Q: What does a learned potential (on structures that it relaxed and DFT didn't) give for Ca$_{2}$MgO$_{3}$ in P$\bar{3}$m1 (ion: H, by: interstitial, directions: 1)?
A: The lowest barrier to long-range interstitial H migration from a machine-learned interatomic potential is 0.40 eV.